Simulation summary

compound, system, method, remark, result
"Si(100)-(2×1), with one H on each dimer atom", "band of the Si-H stretch of SiH bonded to three Si (2 modes per cell) at the reacting site before the step Si-H* + MoO2Cl2 → Si-MoO2Cl* + HCl, 1.2 nm² cell", r²SCAN+rVV10, -, intensity-weighted harmonic frequency ΣI_iω_i/ΣI_i 2156 cm^-1; anharmonic frequency (Morse estimate) 2075 cm^-1; harmonic wavenumber after deuteration (H → D) 1551 cm^-1
NH2-terminated α-cristobalite SiO2(101) (4.9 NH2/nm²), "band of the scissor of NH2 bonded to Hf and Si (mixed with the scissor of NH2 bonded to Si; 2 modes per cell) at the reacting site after the step N-H* + HfCl4 → N-HfCl3* + HCl, 1.6 nm² cell", r²SCAN+rVV10, such values missed their lab check in r2SCAN+rVV10; one of several forms of this termination; the product may have lower forms, intensity-weighted harmonic frequency ΣI_iω_i/ΣI_i 1567 cm^-1; harmonic wavenumber after deuteration (H → D) 1161 cm^-1